DFT results

vacuum-separated ZrO2 (101) slab containing 6 cation planes and constructed from the tetragonal structure (space group P42/nmc), indexed on a 3.6 × 3.6 × 5.2 Å cell, with 2 H2O taken up on each face, doped with 1 La for Zr and 1 interstitial H per 45 Å² cell, dopants in the outermost cation layer | r2SCAN+rVV10 (remark: this method missed its lab check; includes a lasting rearrangement of the host) | segregation energy from the film's middle (negative if favorable) -1.773 eV per La
antipolar Pbca Hf0.5Zr0.5O2 (001) slab in vacuum (6 cation layers), indexed on a 10.0 × 5.2 × 5.1 Å cell, Hf and Zr in alternate planes, bare, doped with 1 La for Hf and 1 interstitial H per 53 Å² cell, dopants in the outermost cation layer | r2SCAN+rVV10 (remark: this method missed its lab check; includes a lasting rearrangement of the host; includes a rearrangement of a face with the dopants in the middle) | segregation energy from the film's middle (negative if favorable) -2.919 eV per La
free-standing TiO2(110) thin film (rutile, P42/mnm, 6 cation layers), 2×1 cell, bare, 1 La on Ti sites and 1 F on O sites per 38 Å² cell, dopants in the outermost cation layer | LDA on r2SCAN+rVV10 geometries (remark: the same calculation in r2SCAN+rVV10 missed its lab check) | segregation energy from the film's middle (negative if favorable) -1.834 eV per La
polar o-phase (Pca21) HfO2 (111) film with 6 layers of metal ions and vacuum on both sides, c-polarized, +P face with 1 extra OH⁻ and −P face with 1 extra H⁺, doped 2 La for Hf with 1 O vacancy per 45 Å² cell, dopants at the +P surface | one-shot HSE06 on r2SCAN+rVV10 orbitals and geometries (remark: the same calculation in r2SCAN+rVV10 missed its lab check) | segregation energy from the film's middle (negative if favorable) -1.480 eV per La